NaInCl$_4$ [No. 166] / PBEsol+D3(BJ) / enthalpy of formation -1.35 eV/atom
In$_2$GeSiO$_7$ [No. 8] / DFT (LDA) / enthalpy of formation -2.20 eV/atom
Zn$_3$CrAlO$_6$ [No. 160] / PBE+U / enthalpy of formation -2.27 eV/atom
TiSeTe, 2D form / PW91 / enthalpy of formation -0.83 eV/atom
HfSn$_2$SiO$_8$ [No. 65] / DFT-PBE (remark: doubtful: it includes the strain energy of another functional's geometry) / enthalpy of formation -2.20 eV/atom
NbSi$_3$C$_4$ [No. 156] / DFT (LDA) (remark: doubtful: it includes the strain energy of another functional's geometry) / enthalpy of formation -0.08 eV/atom
W$_4$Cr$_2$CN [No. 164] / PET-OMat-S (machine-learned potential) / enthalpy of formation 0.24 eV/atom
Ge$_2$ZrSiO$_6$ [No. 38] / DFT-PBE / enthalpy of formation -2.15 eV/atom
K$_3$TaNb$_2$O$_9$ [No. 8] / MACE-MPA-0 (machine-learned potential) / enthalpy of formation -2.67 eV/atom
LiSbO2 [P3m1] / PBE+D3(BJ) / enthalpy of formation -1.41 eV/atom
InSbTe$_3$ [No. 9] / PET-OMAD-S (machine-learned potential) / enthalpy of formation -0.10 eV/atom
HfZrNbN$_3$ [No. 164], P$\bar{3}$m1-type order, 0% pairs of dissimilar atoms / optB86b-vdW (remark: doubtful: it includes the strain energy of another functional's geometry) / enthalpy of formation -1.69 eV/atom
In4Al2B2Sb3As5 [Amm2] / DFT (r2SCAN) / enthalpy of formation -0.10 eV/atom
LiPb$_2$ReO$_6$ [No. 225] / DFT-PBEsol / enthalpy of formation -1.55 eV/atom
Mg3Sb2 [P-3m1] / PET-OMat-S+D3(BJ) (machine-learned potential) / enthalpy of formation -0.34 eV/atom [expt.: formation enthalpy -71.7 kcal/mol (298 K)]
Ge$_{11}$Sn$_3$ [No. 8] / DFT (LDA) (remark: doubtful: it includes the strain energy of another functional's geometry) / enthalpy of formation 0.03 eV/atom
PbZn$_3$S$_4$ [No. 160] / PET-OMAD-S (machine-learned potential) / enthalpy of formation -0.65 eV/atom
Ca$_4$SnAs [No. 107] / DFT-PBEsol / enthalpy of formation -0.73 eV/atom
SrSnS$_2$ [No. 14] / DFT (LDA) / enthalpy of formation -1.44 eV/atom
Ga$_6$AsN$_5$ [No. 157] / SevenNet-0 (machine-learned potential) / enthalpy of formation -0.22 eV/atom
BaSrZr$_2$O$_6$ [No. 123] / DFT-PBEsol / enthalpy of formation -3.38 eV/atom
Zr3N [R-3c] / DFT-PBE / enthalpy of formation -1.03 eV/atom
ordered NbGe$_{0.5}$Sn$_{0.5}$ [No. 156] / PET-OMat-S (machine-learned potential) / enthalpy of formation 0.25 eV/atom
Hf$_2$Nb$_2$VC$_5$ [No. 160] / LAK (remark: doubtful: it includes the strain energy of another functional's geometry) / enthalpy of formation -0.75 eV/atom
α-GeSe [Pnma] / MS2 (remark: doubtful: it includes the strain energy of another functional's geometry) / enthalpy of formation -0.19 eV/atom [expt.: formation enthalpy -50.3 kJ/mol (298.15 K, fluorine combustion calorimetry)]
B7N2P3As2 [Imm2] / DFT-PBEsol / enthalpy of formation -0.15 eV/atom
InGa$_2$P$_2$As [No. 44] / DFT-PBE / enthalpy of formation -0.32 eV/atom
Ta$_4$NiSi [No. 124] / DFT-PBE / enthalpy of formation -0.41 eV/atom
WCu$_5$ [No. 182] / DFT-PBEsol (remark: doubtful: it includes the strain energy of another functional's geometry) / enthalpy of formation 0.34 eV/atom
ordered Ta$_{0.5}$Nb$_{0.5}$Mo [No. 10] / PET-OMAD-S (machine-learned potential) / enthalpy of formation -0.08 eV/atom
InCuO [No. 28] / rev-vdW-DF2 / enthalpy of formation -0.57 eV/atom
AsNbO$_4$ [No. 52] / DFT-PBEsol / enthalpy of formation -2.06 eV/atom